crystal  symmetry  case  observed  theory  remark  result
hexagonal tungsten mononitride  P-6m2, hexagonal  -  a = 2.893, c = 2.826 Å (simple hexagonal, 298 K), density 15940 kg/m³ (hexagonal)  PBEsol  -  a 2.839 Å; length of lattice vector c 2.881 Å; mass density 16.33 g/cm³; average nearest-neighbour interatomic distance 2.182 Å; separation of the closest pair of atoms 2.182 Å
TiSn3S4Te3Se  Cm  -  -  PBEsol  -  mass density 5.186 g/cm³; average nearest-neighbour interatomic distance 2.589 Å; a 12.87 Å; lattice constant b 7.548 Å; length of lattice vector c 7.920 Å; β (conventional cell) 124.2 degrees
HfPt₂S₆  P-31m, trigonal  two-dimensional crystal, N = 2 layers  -  PBE+D3(BJ)  -  electron effective mass 1.00 m₀
γ-titanium monoaluminide  P4/mmm, tetragonal  -  TiAl (phase not stated): band gap 0 eV (metallic, no gap)  r²SCAN  -  calculated energy band gap 0.0 eV
ordered ZnS₀.₅Se₀.₅  P3m1, trigonal  Cu_{Zn} defect (next to 3 S and 1 Se), +3% (0001) epitaxial strain, dopant fraction 1/18  -  PBE  -  a 4.067 Å; length of lattice vector c 6.356 Å; average bond length at the dopant site (4 nearest neighbors) 2.421 Å; volumetric strain based on volume per atom -0.397 %
PdNiSi4  R-3m  (11-20) surface, 7.9 Å film  -  PBEsol  -  average nearest-neighbour interatomic distance 2.358 Å; film thickness measured between the outermost atomic centers 6.067 Å; separation of the closest pair of atoms 2.278 Å
Pb₃S₂Se  P-1, triclinic  Br_{S} defect (site 3 of 3), 1 out of 12  -  r²SCAN  -  a 4.283 Å; lattice constant b 8.617 Å; length of lattice vector c 9.592 Å; average bond length at the dopant site (6 nearest neighbors) 3.228 Å; volumetric strain based on volume per atom 1.393 %
AlGa₃P₃As  Amm2, orthorhombic  -  -  GFN1-xTB (tight binding)  -  cell volume per atom 22 Å^3/atom
Ga3Al2AsSb4  Imm2  (100) surface, 6.4 Å film  -  PET-OMAD-S (machine-learned potential)  -  surface energy σ 0.6 J/m2
aluminium tantalate (AlTaO₄)  I4₁md, tetragonal  (110) face, 9.2 Å thick  -  PBE  -  calculated energy band gap 3.1 eV
MoZn7  Fm-3m  Ag substituting for Zn (next to 12 Zn), 1 in 28  -  PBEsol  -  ΔE_sub -0.2 eV
ordered GeS₀.₅Te₀.₅  Cm, monoclinic  neutral V_{Te} defect, 36-atom supercell under -2% (100) biaxial strain ({0001} of the parent hexagonal lattice), pure-element chemical potentials  -  MACE-MPA-0 (machine-learned potential)  doubtful: it relaxed to a cell whose proportions differ from the given one's by over 8%  formation energy E_f 1.3 eV
Cu₂AlInF₈  Immm, orthorhombic  -  -  SevenNet-l3i5 (machine-learned potential)  -  frequency of the highest optical mode at Γ in the computed cell 525.7 cm⁻¹
(100)-oriented IrRh₅ surface  C2/m, monoclinic  6.6 Å thick  -  RPBE  -  electronic density of states near the Fermi level (within about 0.2 eV) 1.756 states/eV per atom
SnGeSSe₃  Pm, monoclinic  neutral Sn_{Ge} defect (next to 1 S and 5 Se), 24-atom host supercell, chemical potentials taken from the elemental phases  -  PBEsol+D3  doubtful: it includes the strain energy of another functional's geometry  formation energy E_f -0.7 eV
PtZnO₂  P4/nmm, tetragonal  two-dimensional crystal, N = 3 layers  -  HSE06@PBE  -  calculated direct band gap 2.292 eV